Computed values

Calculations on In$_{2}$GaSb$_{3}$ (space group I-4m2, #119) with PET-MAD-S 1.6 (machine-learned potential) yield an elastic constant C44 of 31.82 GPa, a Poisson's ratio (Hill average) of 0.269, a Vickers hardness (empirical estimate) of 3.626 GPa, a longitudinal speed of sound in a polycrystal of 3.687 km/s, a transverse speed of sound in a polycrystal of 2.074 km/s and an elastic Debye temperature of 214.3 K. Calculations on AgCuSe (space group P4/nmm, #129) (uniaxial strain ∥ [110]: +1.5%) with DFT-PBEsol yield a mean transverse strain of -0.644 %. With RPBE, we obtain for HgZnSSe (space group R3m, #160) a hole mass (harmonic mean over directions) of 0.129 m_e, a shear modulus (Hill average) of 19.34 GPa, a Young's modulus (Hill average) of 52.06 GPa, an elastic constant C11 of 88.83 GPa and an elastic constant C12 of 43.66 GPa. Calculations on InGaSSe (space group P-6m2, #187) (uniaxial strain ∥ [1-100]: -2%) with PBE+D3(BJ) yield a volume of 25.0 Å³/atom.